{"formula": "clean TiN(100)", "case": "N,N-dimethylaniline adsorbed, 1.16 nm² periodic slab model", "xc": "r²SCAN+rVV10", "supercell dipole moment change due to adsorption, positive when the positive end points to the vacuum [e Å]": 0.33, "Φ(with adsorbate) − Φ(without adsorbate) [eV]": -0.53, "zero-point vibrational energy correction to E_ads [eV]": 0.03, "harmonic adsorption entropy at 250 °C and 1 bar [J/(mol K)]": -200}
{"formula": "Ru vacancy on Ru/Si-terminated Pnma Ru2Si(100)", "case": "bulk-truncated surface, most stable termination", "xc": "PBEsol", "remark": "not checked against measurements; a lower form of the defect may exist; may depend on the cell's size; this ideal face wouldn't be stable in equilibrium", "effective formation energy with chemical potentials set by the stoichiometric bulk crystal at 300 °C [eV]": -0.51}
{"formula": "single niobium adatom on suspended monolayer SnS2 (1T polytype) without defects", "case": "relaxed adsorption geometry", "xc": "r²SCAN+rVV10", "remark": "the spin state depends on the k-mesh", "site-projected moment of Nb (Hirshfeld scheme) [μB]": 1.44, "spin moment of the whole cell (N↑ − N↓) [μB]": 3}
{"formula": "CH3CH(CH)CH3 on Al-terminated gamma-TiAl(110)", "xc": "optB88-vdW//rev-vdW-DF2", "remark": "the same calculation in rev-vdW-DF2 missed its lab check", "E_form using CH4 gas and H2 gas as references [eV]": 2.43}
{"formula": "the reactant complex of the gas-phase ligand exchange SiH(CH3)3 + AlCl3 → SiHCl(CH3)2 + Al(CH3)Cl2", "case": "singlet", "xc": "ωB97X-D3(BJ)", "S_rel (298 K, 1 bar, separated reactants as zero) [J/(mol K)]": -140.8, "Si–Al bond length (additional bond between the reactants) [Å]": 3.08, "bond order (Mayer) of the additional Si···Al bonding interaction between the reactants": 0.16, "H–Al bond length (additional bond between the reactants) [Å]": 1.77, "bond order (Mayer) of the additional H···Al bonding interaction between the reactants": 0.31, "net Hirshfeld charge on the first reactant moiety [e]": 0.23}
{"formula": "amorphous Si3N4 with 4.3 NH2 and 4.3 NH per nm²", "case": "reaction N-H* + SiMe2(nOct)(NMe2) → N-SiMe2(nOct)* + HNMe2 (SiMe2(nOct)(NMe2) = (dimethylamino)dimethyl(octyl)silane), 2.33 nm² cell", "xc": "HSE06-D3(BJ)//r²SCAN+rVV10", "remark": "not checked against measurements; its edge-sharing tetrahedra may be unusually reactive; one patch of a glass that a learned potential made; the slab has a lower form", "ΔE_r for forming the adsorbed products from the non-interacting reactants [eV]": -1.60, "reaction energy including product desorption, relative to the separated reactants [eV]": -1.03, "energy cost of desorbing the volatile by-product [eV]": 0.57}
{"formula": "gaseous tris(acetylacetonato)rhodium (Rh(acac)3)", "case": "C atom (bonded to H and 2 C; one of 3 alike), gas phase, single molecule", "xc": "PBEsol ΔSCF on r²SCAN+rVV10 geometries", "remark": "its lab check passed, but lacked some of these elements", "C 1s binding energy (referenced to the vacuum level, calibrated to one measured line) [eV]": 289.29, "C 1s BE shift from C with 4 bonded H neighbors in CH4 vapor [eV]": -1.55}
{"formula": "bare Rh(111)", "case": "surface Rh atom (bonded to 9 Rh, and to N of the adsorbate; 0.3 Å above the adsorbate-free surface's top heavy atom; one of 3 alike) beside intact adsorbed HfCp(NMe2)3, coverage 1.01 per nm²", "xc": "RPBE ΔSCF on r²SCAN+rVV10 geometries", "remark": "its lab check passed, but had no case like this", "binding energy E_b of the rhodium 3d5/2 level with respect to the Fermi energy after calibration to one experimental line [eV]": 307.15, "E_B(Rh 3d5/2) − E_B(substrate Rh 3d5/2) [eV]": -0.07}
{"formula": "the reaction CH3C(O)CHCHCHC* + O* → CH3C(O)CHCCHC* + OH* on Ru(0001)", "xc": "rev-vdW-DF2", "remark": "this method missed its lab check", "ΔE‡ from the separately adsorbed reactants [eV]": 1.56}
{"formula": "conversion of H2O2 and GeCl2(OH)(OGeH3) to GeCl2(OH)(OOH) and GeH3(OH) in an aqueous medium", "case": "1 M undissociated species in pure water, implicit solvent only", "xc": "DLPNO-CCSD(T)/CBS//B3LYP-D4 plus ωB97M-V/SMD solvation", "remark": "checked against only a few measurements", "Gibbs free energy change for the reaction at 25 °C [kJ mol⁻¹]": 25.3}
{"formula": "indium zinc oxide (amorphous, 1 In per 3 Zn)", "case": "O atom (neighbours Zn at 1.89 Å (which has 4 O), Zn at 1.98 Å (5 O), In at 2.13 Å (6 O), In at 2.22 Å (4 O); 3.19 Å from the defect) at an O vacancy (charge 0; the missing O was bonded to 2 In and 2 Zn; nearest metals Zn at 1.5 Å, In at 1.9 Å, In at 2.4 Å, Zn at 2.6 Å and Zn at 3.0 Å)", "xc": "HSE06 ΔSCF on r²SCAN geometries", "remark": "not checked against measurements; a learned potential made the glass; it may ionize in a larger cell; includes a lasting rearrangement of the glass", "O 1s XPS binding energy shift vs. the mean over O atoms in the defect-free film [eV]": -0.38}
{"formula": "splitting of the silicon model compound Si(SiH3)(OH)2-SiH3 at the Si-Si bond by the F⁻ anion in water", "case": "with 3 extra explicit water molecules and 1 M etchant, via an associative route", "xc": "LC-ωPBE-D3(BJ)/SMD//B3LYP-D4", "remark": "this method missed its lab check; the change with temperature is unreliable", "log10 of the Eyring rate constant per bond (s⁻¹) at 80 °C and 1 M etchant": 1.3}